Simulation summary

Within PET-MAD-S 1.6 (machine-learned potential), Ca4ZnTe5 (R-3m, rhombohedral) is found to have a cell volume per atom of 31 A^3/atom.

CH4N2O (P21212) (at 0.5 GPa) was studied in HSE06+D3(BJ), where its lowest Γ-point phonon frequency excluding acoustic modes (imaginary reported as negative) equals 106.8 cm-1.

PuAl2 (Cmmm) was studied in r²SCAN, where its magnetic moment per atom equals 0.0 μ_B/atom.

TiNi4Zn2Ge (P4/mmm, tetragonal) (P4/mmm site ordering, fraction of unlike pairs = 100%) was studied in r²SCAN+rVV10, where its DOS within ~0.4 eV of E_F equals 0.621 states/eV per atom.

Within LDA (VWN), AgTmS2 (R-3m, rhombohedral) is found to have a magnetic moment per atom of 0.5 μ_B/atom.

Within PET-OMat-S (machine-learned potential), Cd10SSeTe8 (C2/m, monoclinic) is found to have a lowest Γ-point phonon frequency excluding acoustic modes (imaginary reported as negative) of -85.55 cm-1.

CHN5O3 (Cc) was studied in r²SCAN (remark: doubtful), where its direction-averaged hole mass m_h (harmonic mean) equals 4.296 m_e.

Cr3NbZr2N6 (P3m1, trigonal) (lattice fixed to that of Cr3NbTi2N6) was studied in PBEsol+DMFT, where its computed energy gap equals 0.0 eV.

RbScHf2O6 (P4/mmm, tetragonal) was studied in GGA-PBEsol (remark: without LO-TO splitting), where its maximum zone-center phonon frequency (no LO-TO splitting) equals 696 cm-1.

HfPt2Se4Te2 (Cm, monoclinic) was studied in r²SCAN+D3(BJ), where its minimum first-shell distance around Te equals 2.625 angstrom and its longest Te–neighbour distance in the first coordination sphere equals 2.912 angstrom.

CuCoSnTe4 (Imma, orthorhombic) was studied in DFT-LDA, where its DOS within ~0.4 eV of E_F equals 0.531 states/eV per atom.

TaW7 (I4/mmm) was studied in HISS+SOC, where its DOS within ~0.2 eV of E_F equals 0.196 states/eV per atom.

Within r²SCAN, TaGaO2 (R-3m, rhombohedral) (lattice fixed to that of VGaO2) is found to have a mean NN distance of 1.961 angstrom and a mean distance between the tantalum site and the 6 closest atoms of 2.097 angstrom.

CoAgRu6 (P2/m) was studied in GGA-PBEsol, where its cell volume per atom equals 13 A^3/atom.

PtI2Br (C2/c, monoclinic) (ε_biax = -2% in the (001) plane) was studied in r²SCAN, where its cell volume per atom equals 32 A^3/atom.

Within HSE, Fe2CoPd3 (P2/m, monoclinic) is found to have a magnetic moment per atom of 1.7 μ_B/atom.